DFT results

At the PBE level, KGe3P3 (space group Pmc21, orthorhombic) shows an energy of formation of -0.2 eV/atom.
At the r2SCAN+D3(BJ) level, W2Mo2Se3Te5 (space group Pm, monoclinic) (under biaxial strain of +1.5% in the (001) plane, other dimensions fixed) shows a mean distance to the nearest neighbour of 2.657 Å, a shortest distance from Mo to its first shell of neighbours of 2.533 Å and a longest distance from Mo to its first shell of neighbours of 2.901 Å.